First-principles data

Within the study of adsorption in HSE06+D4 (starting from r2SCAN's structures), a (110)-oriented surface of orthorhombic La1 Ni3 Rh2 in Cmmm (remark: on one of two sides that nearly tie) is found to have a ΔE_ads of N (HSE06-D4) of -0.69 eV and a difference in adsorption energies ΔE_ads(N) − ΔE_ads(O) from D4-corrected HSE06 of 0.28 eV.
Within HSE, monoclinic Ag4 Se5 Sn1 in P2₁/c is found to have a computed minimum direct band gap of 0.65 eV.
rhombohedral Mo1 O6 Y3 in R3̄ was studied in HSE, where its maximum on-site magnetic moment equals 1.76 μB, its Js equals 0.00 T and its min(E_non-FM) − EFM equals -2 meV per magnetic atom.
Within r2SCAN+rVV10, a (0001)-oriented surface of rhombohedral Mn1 Sn2 Te4 in R3̄m is found to have a surface formation energy of 0.17 J m⁻².